Calculated properties

When trigonal Na₂Sn₂Ge₂O₇ (P-3) is calculated with r²SCAN, the basal-plane hole effective mass is 0.98 m_e and the mh* along c is 0.99 m_e.
When rhombohedral Ba₂Be₂HfO₆ (R-3m) is calculated with r²SCAN, the basal-plane hole effective mass is 0.97 m_e and the mh* along c is 5.4 m_e.
We ran r²SCAN on rhombohedral potassium hexafluorobromate (R-3m) and found that its basal-plane hole effective mass is 5.4 m_e and its mh* along c is 2.1 m_e.
We ran r2SCAN+rVV10 on YbAg3Cl6 (P-1) and found that its effective hole mass 12° away from the [11−1] direction is 2.8 m_e, its effective hole mass 25° away from the [1−10] direction is 4.4 m_e and its hole effective mass at 20° from the c* axis is 7.5 m_e.